Calculated properties

At the RPBE//r2SCAN+rVV10 level, the etch step *RuOCl2 + *Cl → RuOCl3(g) (the Ru is an adatom, and takes Cl from the terrace) on Ru(0001) with 4.0 Cl/nm² on the terrace (1.01 nm² cell) (remark: not checked against measurements; the saddle may be that of another motion) shows an energy barrier of 0.72 eV and a backward barrier from the adsorbed product state of 0.06 eV.

According to ωB97M-V/SMD//B3LYP-D4 with 12 explicit outer waters, [SbF2(OH)4]⁻ dissolved in water (octahedral, singlet) has a net IAO charge on the outer-sphere waters of -0.13 e.

According to HSE06-D3(BJ)//r2SCAN+rVV10, the ligand transfer F* + TiCl4 → Cl* + TiFCl3, which hands Cl to the added Hf atom (originally bonded to 6 F) on HfF4(100) + 1 HfF4 unit (1.52 nm² cell) (remark: not checked against measurements) has an E_ads of the reactant prior to reaction (more negative = stronger binding) of -1.04 eV, an overall reaction energy, separated reactants to separated products of 0.03 eV, a reaction energy with products still adsorbed, relative to the separated reactants of -1.05 eV and a desorption energy of the product molecule of 1.09 eV.

According to RPBE on r2SCAN geometries, the cation-plane coherent twin interface on (111) in hafnium nitride (HfN) (Fm-3m) (remark: not checked against measurements) has a fault energy per unit area of -23.4 mJ/m².

According to r2SCAN+rVV10, HF on a β-Si3N4(0001) substrate with OH and NH areal densities of 6.0 and 6.0 nm⁻², respectively (coverage 0.67 per nm², intact) (remark: the surface is metastable, as it has a lower form) has an energy cost of deforming the surface to its adsorbed geometry of 0.19 eV, an energy cost of distorting the adsorbate from its free geometry to its adsorbed geometry of 0.05 eV, an interaction energy between the deformed adsorbate and the deformed surface of -0.82 eV, a non-local van der Waals contribution to the adsorption energy of -0.07 eV, a change in vibrational zero-point energy (ZPE) due to adsorption of 0.08 eV and an ω_max of the adsorbate (harmonic) of 3172 1/cm.

According to hybrid DFT (HSE06), interstitial Li in ZrSiO4 (I41/amd) (remark: a lower state may be missing; a further charge may be stable; this method missed its lab check) has a highest stable defect charge state of 1 e and a minimum stable charge q_min of 0.00 e.

At the HSE06 on r2SCAN geometries level, a Ga atom (bonded to 4 O; 3.31 Å from the defect) at an O vacancy (charge +2; the missing O was bonded to 1 In, 1 Ga and 1 Zn; nearest metals Zn at 2.0 Å, In at 2.3 Å, Ga at 2.9 Å, Zn at 3.2 Å and Ga at 3.3 Å) in InGaZnO4 (amorphous, low density, 4.75 g/cm³) (remark: such values missed their lab check; a learned potential made the glass) shows a ⁷¹Ga C_Q of -25.8 MHz.

According to r2SCAN-D4//ωB97X-D3(BJ), gaseous Al(allyl) (name: (allyl)aluminium) (remark: not checked against measurements) has a vertical IP of 7.89 eV and an adiabatic IE with rearrangement upon ionization of 7.56 eV.

According to ωB97M-V//ωB97X-D3(BJ), gaseous WF2(OH) (name: difluoro(hydroxo)tungsten) (remark: a ground state's spin is unsure) has an E(anion, optimized) − E(anion, neutral geometry) of -0.06 eV.

According to PBEsol ΔSCF on r2SCAN+rVV10 geometries, a C atom (bonded to 2 H and 2 C) of intact adsorbed EtCOOH on bare alpha-Al2O3 (0001) (coverage 0.73 per nm²) (remark: at best metastable, as a reacted form is lower) has a C 1s BE (vs. E_vac of the adsorbate-free surface, one-point calibration to experiment) of 291.25 eV.

According to r2SCAN + transition-state theory with a kT/h prefactor, an O vacancy near the amorphous-Al2O3/bixbyite-In2O3(001) interface (7.3 Å into the bixbyite In2O3 from interface 1, total charge +1, reaction: H in the O vacancy → the vacancy + H on a nearby anion) (remark: one path at one site in one model; not checked against measurements) has a base-10 logarithm of the zero-point-corrected forward rate in s⁻¹ at 125 °C of -7.3, a base-10 logarithm of the zero-point-corrected forward rate in s⁻¹ at 400 °C of 1.2, a common logarithm of the zero-point-corrected back-reaction rate in s⁻¹ at 125 °C of 6.5 and a common logarithm of the zero-point-corrected back-reaction rate in s⁻¹ at 400 °C of 9.3.

At the r2SCAN+rVV10 level, wurtzite AlN co-doped with Zn (4.17% of cation sites) and Zr (4.17% of cation sites) (stress-free, one quasi-random Al44Zn2Zr2N48 cell, lowest unconstrained path found for polarization reversal in 48 formula units) shows a volume per cation at the transition state of 21.64 Å³, a saddle-point c/a ratio of 1.616 and a theoretical Eg (at the transition state) of 3.7 eV.

At the harmonic transition-state theory on RPBE//rev-vdW-DF2 level, the reaction SiF3CH3* → SiF2CH3* + F* on Si-terminated tetragonal MoSi2(112) precovered with 14.5 F per nm² (1.24 nm² cell) (remark: the surface itself rearranges; the layer rearranges into a higher form than its reference, and a lower one may exist; an adsorbed state may be short-lived; the layer has a lower arrangement that the search missed; counts from the reactant's rearranged layer; the top may be too high, as its layer is in a higher form than the reactant's; may include a further rebuilding of the surface) shows a log10 of the reverse rate constant in s⁻¹ at 300 °C, per site at unit coverages of 4.8.

According to r2SCAN+rVV10, tetrakis(dimethylamido)hafnium adsorbed on a full inhibitor layer of ethanol (bound by EtOH + OH* → C2H5O* + H2O; 5.9 per nm²) on amorphous HfO2 with 6.7×10¹⁴ OH/cm² (1.19 nm² cell) (remark: not checked against measurements; one patch of a glass that a learned potential made) has a non-dissociative adsorption energy (negative if bound) of -0.84 eV.

At the DFT (r2SCAN) level, a pair made of boron substituting for carbon and interstitial oxygen in 4H-silicon carbide (4H polytype, charge +1, Cs symmetry, local vibrational mode: the 4th highest of 4, in a phonon gap) (remark: its lab check passed, but had no case like this) shows a harmonic vibrational frequency of 655 1/cm and a harmonic wavenumber (¹³C in place of ¹²C at a nearby C) of 648 cm-1.

According to HSE06 (relaxed in HSE06), interstitial H in amorphous In-Zn-O with an In/Zn atomic ratio of 1/3 (mean over sites) (remark: a learned potential made the glass; not checked against measurements; only 7 of 28 sites gave a value; in r2SCAN it would probably ionise first at some sites; a larger cell would probably lower r2SCAN's barrier at most sites) has a minimum barrier for a single hop converting M–H to hydroxyl, q = -1 of 1.05 eV.

At the r2SCAN with HSE06 band edges level, interstitial Co in zinc-blende CdS (F-43m) (in the growth that favours it most, with chemical potentials relative to the elements of 0 eV for Co) (remark: a lower state may be missing; not checked against measurements) shows a formation energy in the +2 charge state with the Fermi level at the valence band maximum of -1.18 eV, a formation energy in the +1 charge state with the Fermi level at the valence band maximum of 0.08 eV and a defect formation enthalpy with the Fermi energy at midgap of 0.93 eV.

According to rev-vdW-DF2, O2(ads) → 2 O(ads) on acac-covered Rh(111) (1.3 ligands nm⁻²) (1.57 nm² cell, acac: acetylacetonate) (remark: this method missed its lab check on clean surfaces' barriers; any barrier to entering the layer is left out) has a transition-state energy referenced to the vapour-phase reactant of -1.73 eV.

According to hybrid DFT (HSE06), N on Si's site next to Zn on Si's site in diamond cubic Si (Fd-3m) (charge 0, spin 1/2, about Cs symmetry, nucleus: Si with 4 Si at 2.36 to 2.37 Å, 3.85 Å from the atom with the most spin, mean of 2 alike) has a spin density integrated over the atom's Voronoi cell of 0.017 electrons, a s-orbital spin population in the atom's PAW sphere of 0.001 electrons and a p contribution to the site's PAW-sphere spin magnetisation of 0.008 electrons.

According to DFT (r2SCAN), an O atom (bonded to 1 In and 2 Ga; 3.80 Å from the defect) at an O vacancy holding two H (charge +2; as one H on metal and a hydroxyl; the missing O was bonded to 1 Ga and 3 Zn; nearest metals Zn at 1.8 Å, Zn at 1.9 Å, Zn at 2.1 Å, Ga at 2.4 Å and In at 3.4 Å) in amorphous In-Ga-Zn oxide (In:Ga:Zn = 1:2:1) (remark: such values missed their lab check; a learned potential made the glass) has a ¹⁷O quadrupole coupling constant (C_Q) of 5.34 MHz and an EFG asymmetry parameter η of 0.65.

At the PBEsol ΔSCF on r2SCAN geometries level, zinc substituting for silicon in α-quartz silica (charge -2, atom: O with 1 Si at 1.56 Å and 1 Zn at 1.92 Å, 1.9 Å from the defect) (remark: such values missed their lab check) shows a ΔBE(O 1s) vs. defect-free bulk of -4.13 eV.

According to PBE0-D3(BJ), the gas-phase reaction W(NtBu)2(NMe2)2 + HF → W(NtBu)2F(NMe2) + HNMe2 (remark: not checked against measurements; the reactants first form a complex; the barrier from the reactants' complex may be much higher) has a single-step enthalpy of the transition state relative to separated reactants at 298 K of -26.8 kJ mol⁻¹ and an entropy of activation at 298 K and 1 bar (elementary step, from separated reactants) of -162 J/(mol K).

At the r2SCAN+rVV10//rev-vdW-DF2 level, the reaction CH3OH* → CH3* + OH* on Ir(111) precovered with 1.9 (EtCp) per nm² (1.61 nm² cell) (remark: the same calculation in rev-vdW-DF2 missed its lab check on clean surfaces' barriers) shows an activation energy (Ea) relative to the adsorbed reactant state of 1.95 eV, a transition-state energy relative to the separately adsorbed products of 2.17 eV and a transition-state energy referenced to the vapour-phase reactant of 1.28 eV.

According to optB88-vdW//rev-vdW-DF2, cyclo[C(CCH3)CCHCHCH] adsorbed on Al/Ni-terminated NiAl(110) (remark: the same calculation in rev-vdW-DF2 missed its lab check) has a formation energy with CH4(g) and H2(g) as reference states of 8.04 eV.